An O atom (bonded to 2 In and 1 Ga at 1.86 to 2.13 Å) in a-InGaZnO₄ (cooling rate 270 K/ps) (pristine structure from quench run 3) was studied in HSE06 on r²SCAN geometries (remark: such values missed their lab check; a learned potential made the glass), where its quadrupole coupling C_Q of ¹⁷O equals 4.89 MHz.
Within r2SCAN, an O atom (bonded to 1 In and 3 Zn at 1.91 to 2.25 Å) in amorphous InGaZnO_x (In/Ga/Zn molar ratio 1/1/2) (pristine structure from quench run 6) (remark: such values missed their lab check; a learned potential made the glass) is found to have a quadrupole coupling C_Q of ¹⁷O of 2.84 MHz and a field-gradient asymmetry η of 0.49.
Within LAK on r²SCAN geometries, an O atom (bonded to 4 In; 3.23 Å from the defect) at an O vacancy (charge +2; the missing O was bonded to 2 In, 1 Ga and 1 Zn; nearest metals Zn at 2.0 Å, In at 2.3 Å, In at 2.4 Å, Ga at 2.5 Å and Ga at 2.7 Å) in amorphous InGaZnO_x (In/Ga/Zn molar ratio 4/2/3) (remark: such values missed their lab check; a learned potential made the glass) is found to have a quadrupole coupling C_Q of ¹⁷O of 3.38 MHz.
Within LAK on r²SCAN geometries, an O atom (bonded to 2 In and 2 Ga; 3.89 Å from the defect) at interstitial H (charge +1; as a hydroxyl; nearest metals In at 2.6 Å, Ga at 2.6 Å, In at 2.7 Å, Ga at 2.8 Å and In at 2.8 Å) in amorphous InGaZnO_x (In/Ga/Zn molar ratio 2/1/1) (remark: such values missed their lab check; a learned potential made the glass) is found to have a quadrupole coupling C_Q of ¹⁷O of 1.96 MHz.